Calculated properties

PBEsol (partly with r2SCAN force constants) + T-matrix and Boltzmann transport predicts that a niobium-for-carbon substitution (NbC) in 3C-SiC (F-43m, No. 216) (1×10²⁰ cm⁻³ defects in the +1 charge state, Nb displaced from the lattice site on relaxation, without phonon–carrier scattering) (remark: the same calculation in r2SCAN missed its lab check on dopants that give free carriers; from a small supercell, whose images affect the defect strongly) has a ⟨τph-def⁻¹⟩ at 2 THz (mass difference only) of 0.78 ns⁻¹, a ⟨τph-def⁻¹⟩ at 3 THz (mass difference only) of 5.9 ns⁻¹, a ⟨τph-def⁻¹⟩ at 4 THz (mass difference only) of 38 ns⁻¹, a ⟨τph-def⁻¹⟩ at 6 THz (mass difference only) of 290 ns⁻¹, a ⟨τph-def⁻¹⟩ at 8 THz (mass difference only) of 83 ns⁻¹ and a ⟨τph-def⁻¹⟩ at 12 THz (mass difference only) of 78 ns⁻¹.
HSE06 (partly with r2SCAN force constants) + T-matrix and Boltzmann transport gives a silicon-for-aluminum substitution (SiAl) in alpha-Al2O3 (R-3c, No. 167) (-1 charge state, excluding phonon scattering by free carriers, isotropic average) (remark: the same calculation in r2SCAN missed its lab check on dopants that give free carriers; the defect's scattering is probably a little low) a phonon thermal conductivity at room temperature and a defect density of 1 × 10¹⁷ cm⁻³ of 37.3 W/(m·K), a κ_lat(300 K) at a defect concentration of 1×10¹⁸ cm⁻³ of 37.1 W/(m·K), a κ_lat(300 K) at a defect concentration of 1×10¹⁹ cm⁻³ of 35.5 W/(m·K), a κL at room temperature with 1 × 10²⁰ defects/cm³ of 27.1 W/(m·K) and a κph (T = 300 K, n_def = 1 × 10²¹ cm⁻³) of 13.2 W/(m·K).
r2SCAN+rVV10//rev-vdW-DF2 gives the Rh(111) surface reaction AlH2(N(CH3)3) → AlH2 + N(CH3)3 (all species adsorbed) (remark: this method puts whole depositions too far uphill; a bond is so stretched that an adsorbate may be little more than its pieces; the slab's lower magnetic state isn't used) a reaction energy E_rxn, non-interacting separate adsorbates of 0.43 eV.
GGA-PBEsol predicts that ZrO2 in the polar orthorhombic Pca2_1 structure with Al replacing 6.25% of the cations and O vacancies on 1.56% (compensating) and 3.12% (uncompensated) of the O sites (no applied stress, one SQS realization with cell contents Zr30Al2O61) (remark: not checked against measurements) has an average low-frequency dielectric constant at constant strain of 27.2, a mean high-frequency relative permittivity of 6.06, a static dielectric constant for E ∥ a (long axis), clamped cell of 22.6, a clamped static relative permittivity along b of 28.8 and a clamped static relative permittivity along the polar axis c of 30.2.
RPBE//rev-vdW-DF2 predicts that Ta(NH2)Cl4(ads) → Ta(NH2)Cl3(ads) + Cl(ads) on ε-TaN(10-11) (N termination) (remark: a bond is so stretched that an adsorbate may be little more than its pieces) has an Ea from the adsorbed reactant of 0.07 eV.
optB88-vdW//rev-vdW-DF2 predicts that the reaction 2 RuCp2(g) + 9 SiH2Cl2(g) → Ru2Si3(s) + 4 CpH(g) + 6 SiHCl3(g) + 4 H2(g) (remark: this method missed its lab check, putting depositions too far uphill) has an E_elec(products) − E_elec(reactants) of -3.34 eV, a Gibbs free energy of reaction at 200 °C and 1 bar partial pressure of each gas of -4.92 eV, a Gibbs free energy of reaction at 300 °C and 1 bar partial pressure of each gas of -5.25 eV and a Gibbs free energy of reaction at 400 °C and 1 bar partial pressure of each gas of -5.58 eV.
DLPNO-CCSD(T)/CBS//B3LYP-D4 plus ωB97M-V/SMD solvation gives the aqueous cleavage of the Si-F bond of Si(OH)F2-F by OH⁻ (3 further explicit waters, etchant at 1 mol/L, associative path) (remark: this method missed its lab check) a ΔG‡ at 25 °C (maximum rise in G from the reactants or any prior minimum) of 59.3 kJ mol⁻¹ and a log10 of the per-bond transition state theory rate in s⁻¹ at 25 °C in 1 M etchant of 2.4.
B3LYP-D4/C-PCM predicts that the first intermediate in the aqueous cleavage of the Si-O bond of Si(OH)F2-OSiH3 (a cluster model of SiO2) by two HF (3 further explicit waters, etchant at 1 mol/L, its parts already together, associative path; at this point: adduct) has an interatomic distance r(Si-O) for the bond to the departing group of 1.669 Å.
r²SCAN predicts that an O atom (bonded to 1 In, 1 Ga and 2 Zn; 3.39 Å from the defect) at an O vacancy (charge +2; the missing O was bonded to 1 In and 3 Zn; nearest metals Zn at 1.8 Å, Zn at 2.7 Å, In at 3.1 Å, Zn at 3.5 Å and Ga at 3.6 Å) in amorphous phase of In-Ga-Zn-O with 2:1:2 cation stoichiometry (remark: such values missed their lab check; a learned potential made the glass; includes a lasting rearrangement of the glass; the sign means little, as η is near 1) has a ¹⁷O quadrupolar coupling constant C_Q of -2.74 MHz and a η (EFG) of 0.90.
r2SCAN+rVV10//rev-vdW-DF2 gives the reaction Al(acac)(CH3)* → Al(CH3)* + acac* on Mo(110) (acac: acetylacetonate) (remark: this method puts whole depositions too far uphill) a reaction energy E_rxn, non-interacting separate adsorbates of 0.46 eV.
LAK on r2SCAN geometries predicts that an H atom (neighbours In at 1.81 Å (which has 4 O), In at 2.06 Å (5 O); nearest O at 2.66 and 2.74 Å) at interstitial H (charge -1; as H on metal; nearest metals In at 1.8 Å, In at 2.1 Å, Zn at 2.9 Å, In at 3.4 Å and In at 3.5 Å) in amorphous InGaZnO4 with a low mass density of 5.53 g cm⁻³ (remark: such values missed their lab check, which had only other elements; a learned potential made the glass; usually not the lowest form at this charge) has a ²H QCC (C_Q) of 0.064 MHz and a η (EFG) of 0.25.
LAK + defect scattering theory predicts that the molybdenum vacancy (VMo) in Al8Mo3 (C2/m, No. 12) (Mo (2a) site, unit cell with β = 101°) (remark: not checked against measurements; only the initial slope, as a whole at.% may add far less; may not be converged with the cell's size) has a Tr(Δρ0)/(3c) (c → 0) of 182 μΩ cm per at.%.
rev-vdW-DF2//r2SCAN+rVV10 gives bis(ethylcyclopentadienyl)ruthenium adsorbed on a full inhibitor layer of hexamethyldisilazane (bound by SiMe3(NHSiMe3) → Si2C6H18N* + ½ H2; 1.7 per nm²) on clean TiN (100) facet (1.78 nm² periodic slab model) (remark: not checked against measurements; its electronic state is in doubt) an adsorption energy of the intact molecule, negative when bound of -0.89 eV.
transition-state theory on HSE06-D3(BJ)//r2SCAN+rVV10 predicts that the reaction AlCl3(g) → AlCl2* + Cl* (dissociative adsorption; AlCl2 goes to the N atom and Cl to the Ga atom) at two bonded surface atoms (bare Ga and bare N) on clean GaN(11-20) (1.14 nm² cell) (remark: r2SCAN+rVV10 missed its lab check on barriers) has a log10 surface reaction rate constant (s⁻¹, from the adsorbed state, 700 °C) of 4.7, a log10 surface reaction rate constant (s⁻¹, from the adsorbed state, 900 °C) of 6.2 and a log10 surface reaction rate constant (s⁻¹, from the adsorbed state, 1100 °C) of 7.2.
rev-vdW-DF2 predicts that CH2OH adsorbed on ethylbenzene-precovered Ru(10-15) (1.8 PhEt/nm²) (1.69 nm² cell, PhEt: ethylbenzene) has a total net Bader charge summed over the adsorbate atoms of -0.33 e, a ΔWF on adsorption of 0.12 eV and a top harmonic vibrational frequency of the adsorbed species of 3333 1/cm.
r²SCAN gives CaPtSi (Pnma, No. 62) (r²SCAN geometry, b < a < c setting) a specific Sharvin conductance, (111) plane of 0.508 ×10¹⁵ S/m².
r²SCAN gives an In atom (neighbours O at 2.06, 2.07, 2.13, 2.28 and 2.62 Å; nearest metal Zn at 3.10 Å; 2.89 Å from the defect) at interstitial H (charge +1; as a hydroxyl; nearest metals Zn at 2.4 Å, Zn at 2.5 Å, Zn at 2.7 Å, Ga at 2.9 Å and In at 2.9 Å) in amorphous phase of In-Ga-Zn-O with 1:3:6 cation stoichiometry (remark: not checked against measurements; a learned potential made the glass; without the cell's charged background, about 0.2 eV higher per unit of positive charge; with the core hole its sign may differ) an initial-state ΔBE(In 1s) vs. the In mean in the defect-free film of 0.79 eV and an In 1s binding energy shift in the initial-state approximation, relative to the same atom without the defect of 0.51 eV.
HSE06-D3(BJ)//r2SCAN+rVV10 predicts that the reaction Ru(tmm)(CO)3 → Ru(tmm)(CO)2* + CO (Ru(tmm)(CO)3 = tricarbonyl(trimethylenemethane)ruthenium) at a full inhibitor layer of butylamine (bound by BuNH2 → C4H11N*; 1.7 per nm²), less one molecule per cell, on amorphous Si3N4 with 4.3 NH2 and 4.3 NH per 100 Å² of surface (1.16 nm² periodic slab model) (remark: not checked against measurements; its edge-sharing tetrahedra may be unusually reactive; one patch of a glass that a learned potential made; other bonds change too; the slab has a lower form) has a reaction energy from the separated reactants to the adsorbed products of -0.10 eV and an energy of the separated products relative to the separated reactants of 0.16 eV.
r2SCAN+rVV10 gives non-polar orthorhombic (Pbcn) Hf0.5Zr0.5O2 with Si on 18.8% of the cation sites (stress-free, one quasi-random Hf13Zr13Si6O64 cell) (remark: not checked against measurements) a pseudocubic short-axis length of 4.869 Å, an intermediate pseudo-cubic cell parameter of 5.055 Å and a largest of the three pseudocubic cell lengths of 5.374 Å.
r²SCAN predicts that an extra Ir atom in amorphous W36Si14N50 (relaxed from the largest voids, mean over sites) (remark: not checked against measurements; a learned potential made the glass; the glass settled further at some sites) has an insertion energy relative to bulk Ir of 0.63 eV.
r²SCAN gives Te migration by the vacancy mechanism in diamond cubic Si (Fd-3m) (path: the lowest for long-range travel, on Si's site, paired with a vacancy of Si, charge 0) (remark: a change of spin could lower the barrier; this method missed its lab check) a ΔP_min, lowest principal value of the transition-state elastic dipole tensor less the orientational average of the ground-state one (P > 0 for expansion) of -13.9 eV, a second-largest eigenvalue of the migration dipole tensor P_sad − ⟨Pgs⟩, ground state averaged over its orientations, positive sign for dilation of -3.6 eV and a largest principal value of the saddle-point elastic dipole tensor relative to the orientationally averaged ground-state dipole tensor (positive for lattice expansion) of 0.6 eV.
r2SCAN molecular dynamics predicts that one impact of a neutral 35 eV Ar atom on rearranged form of amorphous SiO2 with F (incident along the normal, aimed at a point 0.1 Å from the middle of the widest gap between the top atoms, on a line that passes 1.84 Å from F 0.5 Å below the top and 1.56 Å from O 1.2 Å below the top, slab at 0 K, depths below the host's highest atom, negative above it) (remark: one trajectory, not a mean; a learned potential made the glass) has a projectile depth in the 411.3 fs snapshot of -1.62 Å.
DLPNO-CCSD(T)/CBS//B3LYP-D4 plus ωB97M-V/SMD solvation gives the combined attack of HF and H3O⁺ on a Si(OH)F2-OSiH3 cluster representing SiO2 with Si–O bond rupture in aqueous medium (3 extra explicit H2O, [preassociated etchant] = 1 M, associative mechanism) (remark: this method missed its lab check) a Gibbs free energy of the reactant complex relative to the separated reactants at 25 °C of 29.5 kJ mol⁻¹, a Gibbs free energy of the first transition state (Si-F bond formation and H transfer) relative to the separated reactants at 25 °C of 53.6 kJ mol⁻¹, a ΔG for forming the first intermediate, an adduct, from the separate reactants at 25 °C of 30.2 kJ mol⁻¹, a ΔG‡(TS2, H transfer) measured from the separated reactants at 25 °C of 40.4 kJ mol⁻¹, a Gibbs free energy of the second intermediate (adduct) relative to the separated reactants at 25 °C of 27.9 kJ mol⁻¹ and a Gibbs energy ΔG of the Si–O bond-breaking transition state TS3 at 25 °C referenced to infinitely separated reactants of 30.4 kJ mol⁻¹.
ωB97X-D3(BJ) gives gaseous CF3CHF (name: 1,2,2,2-tetrafluoroethyl radical) an E_ZPE of 0.855 eV, a harmonic wavenumber of the lowest-frequency vibration of 84 1/cm and a highest normal-mode frequency (harmonic) of 3246 1/cm.
HSE06 on r2SCAN geometries gives an H atom (neighbours Zn at 1.66 Å (which has 3 O), Zn at 1.72 Å (3 O); nearest O at 2.69 and 2.71 Å) at an O vacancy holding one H (charge 0; as H on metal; the missing O was bonded to 5 Zn; nearest metals Zn at 2.0 Å, Zn at 2.2 Å, Zn at 2.2 Å, Zn at 2.4 Å and Zn at 2.4 Å) in amorphous gallium zinc oxide with an atomic Ga:Zn ratio of 1:5 (remark: not checked against measurements; a learned potential made the glass; it may ionize in a larger cell; this form is never the stable one in HSE06) an isotropic part of the ¹H hyperfine tensor of 41.7 MHz, a principal hyperfine parameter Aii of ¹H (smallest in magnitude) of 38.1 MHz, a second-strongest principal hyperfine coupling to the hydrogen-1 nucleus of 38.6 MHz and a principal ¹H hyperfine coupling constant of greatest magnitude of 48.5 MHz.
r2SCAN + transition-state theory with a kT/h prefactor gives O vacancy near the amorphous HfO2/amorphous InGaZn4O7 interface (2.7 Å into the amorphous InGaZn4O7 from interface 1, total charge 0, reaction: the O vacancy + H2 → 2 H on its cations) (remark: one path at one site in one model; may include a change elsewhere in the stack; a lower spin state wasn't relaxed; not checked against measurements) a log10 k_−1 (k_−1 in s⁻¹, reverse step, ZPE-corrected) at 125 °C of 0.4 and a log10 k_−1 (k_−1 in s⁻¹, reverse step, ZPE-corrected) at 400 °C of 5.7.
r²SCAN gives interstitial copper (Cu_i) in monoclinic HfO2 (P2_1/c, No. 14) (charge +3, atom: Hf with 7 O at 2.03 to 2.21 Å and 1 Cu at 2.58 Å, 2.6 Å from the defect) a Hf Bader charge q (ground state) of 2.61 e and a change in Hf Bader charge relative to the perfect crystal of -0.05 e.
transition-state theory on optB88-vdW//r2SCAN+rVV10 (no better than guessing on published processes) gives the initial uptake of bis(cyclopentadienyl)ruthenium after the inhibitor (dimethylamino)trimethylsilane (100 Pa; a full layer wherever it stays) on bare TiN(100) versus amorphous SiO2 with 4.1 OH per nm² (precursor at 10 Pa) (remark: r2SCAN+rVV10 missed its lab check on sticking probabilities; first steps on ideal surfaces, not a film's selectivity; one patch of a glass that a learned potential made; the limits are for a further step that takes 1 s or no time; the slab has a lower form; this approach missed its lab check on selectivity; uptake on SiO2 may be too high; uptake on TiN(100) may be too high) a lower limit of log10(uptake rate on TiN(100) / uptake rate on SiO2) at 150 °C of 31.0, a lower limit of log10(uptake rate on TiN(100) / uptake rate on SiO2) at 250 °C of 25.3, an upper estimate of the log10 relative uptake rate, TiN (100) versus SiO2, at 150 °C of 35.4 and an upper estimate of the log10 relative uptake rate, TiN (100) versus SiO2, at 250 °C of 28.9.
HSE predicts that a Si dangling bond (backed by three O) with added OH near the interface of nitrided SiO2 on Si(001) (5.9 Å deep in a-SiO2, measured from interface 1) (remark: one site in one model) has a total spin magnetisation in charge state 0 of 0.00 μ_B.
LDA + Landauer transport predicts that RuAl (CsCl structure) Σ3 (112)[1-10] STGB containing Mn substituted for Al (areal solute density 4.59 atoms/nm²) (remark: the same calculation in r2SCAN missed its lab check on pure metals' clean boundaries; what a magnetic solute adds depends strongly on the functional; may not be converged) has a spin-up RA product of 2.97 fΩ m² and a spin-down specific resistance of 1.94 fΩ m².
r2SCAN-D4//ωB97X-D3(BJ) predicts that the reaction Lu(OH)3(g) → Lu(OH)2(g) + OH(g) (remark: not checked against measurements) has a dissociation energy at 0 K of 5.02 eV.
LDA on r2SCAN+rVV10 geometries gives a parallel-plate capacitor of wurtzite-type GaN(0001) with both Pd(111) plates grounded (ferroelectric: 8 cation layers, single domain, electrodes: FCC Pd strained to the ferroelectric, interfaces: abrupt) (remark: the same calculation in r2SCAN+rVV10 missed its lab check; includes any change in the interface's bonding) a change in electron Schottky barrier height on polarization reversal (P away from minus toward the electrode) of 0.23 eV.